First-principles data

compound  symmetry  theory  remark  result  observed
KMnCrF6  P-31c  HSE  -  calculated direct band gap 5.11 eV  -
Rb4H2IBr  P2/m  HSE  -  calculated direct band gap 4.39 eV; calculated SOC-corrected band gap 4.30 eV; calculated SOC-corrected minimum direct gap 4.38 eV  -
LiBaGaSb2  I-4m2  HSE  -  calculated direct band gap 0.34 eV; calculated SOC-corrected band gap 0.17 eV; calculated SOC-corrected minimum direct gap 0.18 eV  -
seligmannite PbCuAsS3  -  HSE  -  calculated direct band gap 1.72 eV; calculated SOC-corrected band gap 1.25 eV; calculated SOC-corrected minimum direct gap 1.28 eV  band gap = 1.33 eV (295 K)
TlBiVBr6  P-31c  r2SCAN+U+rVV10  -  calculated direct band gap 2.42 eV; calculated SOC-corrected band gap 1.44 eV  -
C9H7AgBF4N7  P21/m  HSE  -  calculated direct band gap 3.24 eV; calculated SOC-corrected band gap 3.16 eV  -
Na2BaNp2O7  I4/mmm  HSE  -  calculated direct band gap 2.97 eV  -
Ba4Ga6O12S  I-43m  HSE  -  calculated direct band gap 3.51 eV; calculated SOC-corrected band gap 3.51 eV  -
MnInTiS3  Cmcm  HSE  -  calculated direct band gap 0.77 eV  -
KScGeS4  P21/m  HSE  -  calculated direct band gap 2.71 eV; calculated SOC-corrected band gap 2.68 eV  -
Na6AuBr8  I4/mmm  HSE  -  calculated direct band gap 1.48 eV; calculated SOC-corrected band gap 1.44 eV  -
RbSrSbS4  P2_1/m  HSE  -  calculated direct band gap 3.08 eV; calculated SOC-corrected band gap 3.08 eV; calculated SOC-corrected minimum direct gap 3.08 eV  -
Sr2La3CoFe4O15  R3m  HSE  -  calculated direct band gap 0.43 eV  -
C30H26CuN4O4  P-1  HSE  -  calculated direct band gap 3.75 eV  -
SrGdAgS3  C2/m  HSE  -  calculated direct band gap 1.81 eV  -
Nd2Mo4O15  P-1  HSE  4f levels left out  calculated direct band gap 3.89 eV  -
CaCd3I8  R-3m  r2SCAN+rVV10  -  calculated direct band gap 2.58 eV; calculated SOC-corrected band gap 2.26 eV  -
SrZr(AsO4)2  P-3m1  HSE  -  calculated direct band gap 5.45 eV; calculated SOC-corrected band gap 5.35 eV  -
alpha-cobalt orthosilicate  -  HSE  -  calculated direct band gap 4.14 eV  -
AgInSnTe4  I-4  r2SCAN+rVV10  -  calculated direct band gap 0.94 eV; calculated SOC-corrected band gap 0.69 eV  -
Ca2MgRhO6  C2/m  HSE  -  calculated direct band gap 1.30 eV  -
Tl2AgCrS4  C2/c  HSE  -  calculated direct band gap 0.69 eV  -
WMo2Se2S4  P3m1  GW (G0W0 from r2SCAN)  -  calculated direct band gap 1.29 eV; QP renormalization factor Z_VBM 0.75; quasi-particle pole strength at the conduction band bottom 0.74; calculated SOC-corrected band gap 1.21 eV; calculated SOC-corrected minimum direct gap 1.21 eV  -
CdBeBr4  P-42c  HSE  -  calculated direct band gap 4.36 eV; calculated SOC-corrected band gap 4.29 eV  -